Computed values

r2SCAN+rVV10 gives hexagonal TlYSeS [P6₃mc, no. 186] a mean atoms-in-molecules (AIM) charge on Tl of 0.59 e, a mean atoms-in-molecules (AIM) charge on Y of 1.99 e, a mean atoms-in-molecules (AIM) charge on Se of -1.25 e and a mean atoms-in-molecules (AIM) charge on S of -1.33 e.
r2SCAN meta-GGA gives Y3PtAgAuIn3 [P-6] a shear modulus of 43.2 GPa, an elastic modulus (E) of 112 GPa, a Poisson ratio (ν) of 0.30, a mass density of 9.13 g/cm^3, a hydrostatic bulk modulus of 91.5 GPa and a Ranganathan–Ostoja-Starzewski anisotropy index of 1.1.
r2SCAN+rVV10 predicts that trigonal KSrSmBr₆ [P3̄1c, no. 163] has an electron density-of-states effective mass of 6.9 mₑ, an effective density of states in the conduction band at 300 K of 4.5e+20 cm⁻³, an energy of the next conduction band above the lowest one of 0.00 eV, an effective mass of holes of 2.9 mₑ, a hole density-of-states effective mass of 4.5 mₑ and a valence band effective density of states N_v at 300 K of 2.4e+20 cm⁻³.
r2SCAN meta-GGA gives LaYAu2 [P4/mmm] a width of the hyperbolic frequency range of 0.00 eV and a ⟨ε_2^inter⟩ (800–2500 nm) of 27.
r2SCAN meta-GGA gives monoclinic K₂HoScS₄ [P2/m, no. 10] a hole effective mass along the a axis of 0.57 mₑ, a b-axis hole effective mass of 0.60 mₑ and an effective mass of holes along c* of 4.4 mₑ.
r2SCAN meta-GGA predicts that orthorhombic Y₅ZrZn₆ [Cmmm, no. 65] has a shear modulus of 37.5 GPa, an elastic modulus (E) of 95.7 GPa, a Poisson ratio (ν) of 0.27, a mass density of 5.88 g/cm^3, a hydrostatic bulk modulus of 70.9 GPa and a Ranganathan–Ostoja-Starzewski anisotropy index of 0.84.
r2SCAN+U gives NaCo2(SeO4)2(OH)·H2O [Cm] a total magnetic moment per atom of 0.00 μB/atom.
r2SCAN+rVV10 gives triclinic Tl₃S₅ [P1̄, no. 2] a cell volume per atom of 26.4 Å³/atom.
r2SCAN+rVV10 predicts that orthorhombic C₅H₉DyN₂O₈ [C222₁, no. 20] has an electric field gradient V_zz at N of -5.05 ×10²¹ V/m², a (V_xx − V_yy)/V_zz at the N site of 0.48, a N quadrupolar coupling constant C_Q (absolute value) of 2.49 MHz and a highest-frequency N NQR line of 2.17 MHz.
r2SCAN+rVV10 predicts that K6Te2Se [Immm] has an average Bader volume of K of 25.3 Å3, an average Bader volume of Te of 70.4 Å3 and an average Bader volume of Se of 57.4 Å3.
r2SCAN meta-GGA predicts that Fe7PtN2 [Fm-3m] has a d(log moment)/d(log volume) of 0.47 and a hydrostatic bulk modulus of 212 GPa.
r2SCAN meta-GGA predicts that orthorhombic Ca₂Cu₅Si₃ [Ibam, no. 72] has a cell volume per atom of 16.0 Å³/atom.